DFT results

Within r2SCAN, the S(O)-V(O) associate in monoclinic hafnium oxide (on the O site with 3 Hf neighbours at a mean 2.08 Å and the O site with 3 Hf neighbours at a mean 2.08 Å, net spin 1 μB at charge +3 and 0 μB at charge +2, in a metastable form at charge +3) (remark: it has rearranged away from the named sites; one charge is never the lowest (negative U); such barriers missed their lab check, and real ones can be far lower) is found to have a classical thermal barrier for electron capture from the 1D configuration-coordinate model, starting charge state +3 of 2.21 eV.
an interstitial O atom near the interface of SiO2 with GaN(1-100) (0.5 Å into the amorphous SiO2 from interface 1, bonded to 2 Si at charge 0) was studied in r2SCAN (remark: one site in one model; shallow levels aren't counted; the defect moves or rebonds away from this site), where its stable charge from the valence band maximum to the conduction band minimum of GaN equals 0.00 e.